Simulation summary

| crystal | space group | functional | remark | formation energy [eV per atom] |
|---|---|---|---|---|
| tetragonal Ti2HfC3 | I4/mmm | BEEF-vdW | doubtful: it includes the strain energy of another functional's geometry | -0.87 |
| hexagonal Ni3V | P6_3/mmc | r2SCAN+rVV10 | - | -0.21 |
| Ta2Mo3 | P4/mmm | HSE06 hybrid DFT | doubtful: it includes the strain energy of another functional's geometry | -0.19 |
| monoclinic Hf2TaS4TeSe | Cm | r2SCAN+rVV10 | - | -1.29 |
| monoclinic Au5Ni | C2/m | HSE06 hybrid DFT | doubtful: it includes the strain energy of another functional's geometry | 0.08 |
| tetragonal Ga4CoSc5 | P4/mmm | DFT (PBEsol) | - | -0.60 |
| Zr3Ti3N | P1 | DFT (PBEsol) | - | -0.55 |
| trigonal Mg6Ca3Sb2PAs3 | P31m | r2SCAN meta-GGA | - | -1.03 |
| orthorhombic Al2NiSc | Cmcm | HSE06 hybrid DFT | doubtful: it includes the strain energy of another functional's geometry | -0.73 |
| cubic RhSrAs | P2_13 | MACE-MPA-0 (machine-learned potential) | - | -0.83 |
| tetragonal Zn2CdSTe2 | I-4m2 | rMS-RPBEl | doubtful: it includes the strain energy of another functional's geometry | -0.45 |
| orthorhombic ordered In0.5Ga0.5As | Cmmm | MACE-MPA-0 (machine-learned potential) | - | -0.22 |